DFT results

* GeMn3Sn2 (P6/mmm), FM spin arrangement: PBEsol+SOC computed bandgap 0.00 eV
* RuNi7Ge4 (P-3m1): r²SCAN+rVV10 average volume per atom 11.7 Å3/atom
* K2SeSnTe (P2_1/m): hybrid DFT (HSE06) computed lowest direct bandgap 1.537 eV
* Hg2Mg2STe3 (R3m): SevenNet-l3i5 (machine-learned potential) minimum optical phonon frequency ω_min at the Γ point (imaginary modes negative) 19.64 cm⁻¹
* AuInS2 (P4_2/m), (001) in-plane biaxial strain of +1%: HSE06+BSE binding energy of the lowest Q = 0 exciton 0.810 eV, photon energy of the first optically allowed exciton resonance 3.386 eV, n_BSE(589 nm) 2.342
* Cr3NiP4 (Pm): MS-B86bl DOS near EF (about ±0.4 eV) 0.440 states/eV per atom, spin polarisation near the Fermi level -12.46 %, largest atomic spin magnetic moment 1.349 μ_B
* Ag2GeMgSe4 (I-42m): hybrid DFT (HSE06) average volume per atom 26.0 Å3/atom
* O4Ru (C2/c): TASK CBM effective mass 2.99 m0
* BMg2Pt4 (Cmmm), at p = 3 GPa: DFT (r2SCAN) average volume per atom 14.7 Å3/atom
* Co3HgZn2Zr3 (Amm2), Pm ordering, 50% unlike pairs: MACE-MPA-0 (machine-learned potential) configurational energy relative to the ordered Amm2 structure containing 33% unlike pairs 2.150 meV atom⁻¹
* In4O12ScY3 (Pm): rev-vdW-DF2 hole conductivity effective mass (directional harmonic mean) 1.440 m0
* C4H9NO2Se (P-1), uniaxial strain ∥ [010]: +1%: r²SCAN+D3(BJ) (remark: doubtful) hole conductivity effective mass (directional harmonic mean) 2.656 m0
* Ag9Cr2Ti (P4/mmm): optPBE-vdW magnetic moment 0.92 μB per atom
* AuCuSe (Cmcm): SOGGA11 average volume per atom 20.2 Å3/atom
* AlPt7 (Fm-3m), at p = 6 GPa: hybrid DFT (HSE06) average volume per atom 14.6 Å3/atom
* Fe2NiPd (P4/mmm): DFT (PBEsol) magnetic moment 1.62 μB per atom